{"compound": "(0001)-oriented crystalline SiO₂ (α-quartz) with 9.7 geminal surface hydroxyls per nm²", "system": "C atom (bonded to 3 H and C; one of 3 alike) of intact adsorbed AlEt3, surface coverage 0.70 nm⁻²", "method": "PBEsol ΔSCF on r2SCAN+rVV10 geometries", "remark": "not checked against measurements", "core-level C 1s binding-energy shift (relative to C bonded to 3 H and C in gaseous AlEt3) [eV]": -0.92}
{"compound": "half-monolayer (2×1) phase of O in triply coordinated sites on Mo(110)", "system": "C atom (bonded to 2 C and S) of intact adsorbed PhSH, surface coverage 0.89 nm⁻²", "method": "r2SCAN ΔSCF on r2SCAN+rVV10 geometries", "remark": "not checked against measurements", "core-level C 1s binding-energy shift (relative to C bonded to 2 C and S in gaseous PhSH, after adding the adsorbate-free surface's work function) [eV]": -0.95, "initial-state part of the C 1s shift (relative to C bonded to 2 C and S in gaseous PhSH, after adding the adsorbate-free surface's work function) [eV]": 1.26, "final-state (screening) part of the C 1s shift (relative to C bonded to 2 C and S in gaseous PhSH, after adding the adsorbate-free surface's work function) [eV]": -2.21}
{"compound": "Ru(0001) with a quarter monolayer of atomic oxygen adsorbed at hcp hollows in a (2×2) arrangement", "system": "C atom (in C6H18N3Sn; bonded to 3 H and N; C-N 1.41 Å) of reacted Sn(NMe2)4 (split into C6H18N3Sn (on Ru) and C2H6N (on Ru)), surface coverage 0.99 nm⁻²", "method": "PBEsol ΔSCF on r2SCAN+rVV10 geometries", "remark": "not checked against measurements; other products may be lower", "core-level C 1s binding-energy shift (relative to C bonded to 3 H and N in gaseous Sn(NMe2)4, after adding the adsorbate-free surface's work function) [eV]": -0.65}
{"compound": "diamond cubic Si", "space_group": "Fd-3m, cubic", "system": "C(Si)–N(Si) pair, charge -1, atom: C with 3 Si at 1.86 to 1.87 Å, part of the defect", "method": "r2SCAN ΔSCF", "remark": "such values missed their lab check; one k-point can split like atoms by about 0.3 eV", "core-level C 1s binding-energy shift (relative to C on Si's site at charge 0) [eV]": -2.15, "initial-state part of the C 1s shift (relative to C on Si's site at charge 0) [eV]": -2.07, "final-state (screening) part of the C 1s shift (relative to C on Si's site at charge 0) [eV]": -0.08}
{"compound": "bare monoclinic HfO2(001)", "system": "C atom (bonded to 2 O and C, and to O of the surface) of intact adsorbed acetic acid, coverage 0.95 per nm²", "method": "HSE06 ΔSCF on r2SCAN+rVV10 geometries", "remark": "not checked against measurements; the surface is metastable, as it has a lower form; at best metastable, as a reacted form is lower; a bond of the surface opens", "core-level C 1s binding-energy shift (relative to C bonded to 2 O and C in gaseous AcOH) [eV]": -0.13}
{"compound": "hydroxylated α-Al2O3(0001), with 15.3 bridging OH per nm²", "system": "C atom (bonded to 3 H and N; one of 8 alike) of intact adsorbed Zr(NMe2)4, coverage 0.73 per nm²", "method": "r2SCAN ΔSCF on r2SCAN+rVV10 geometries", "remark": "not checked against measurements", "core-level C 1s binding-energy shift (relative to C bonded to 3 H and N in gaseous Zr(NMe2)4) [eV]": -1.13, "initial-state part of the C 1s shift (relative to C bonded to 3 H and N in gaseous Zr(NMe2)4) [eV]": -0.24, "final-state (screening) part of the C 1s shift (relative to C bonded to 3 H and N in gaseous Zr(NMe2)4) [eV]": -0.89}
{"compound": "Ir(111) with one fcc-bound O atom per four top-layer Ir atoms (2×2 periodicity)", "system": "C atom (bonded to N and 2 C; C-N 1.36 Å, C-C 1.40 to 1.41 Å) of intact adsorbed benzotriazole, surface coverage 0.98 nm⁻²", "method": "PBEsol ΔSCF on r2SCAN+rVV10 geometries", "remark": "not checked against measurements", "core-level C 1s binding-energy shift (relative to C bonded to N and 2 C in gaseous benzotriazole, 1.38, 1.40 and 1.41 Å from its heavy neighbours, after adding the adsorbate-free surface's work function) [eV]": -0.17}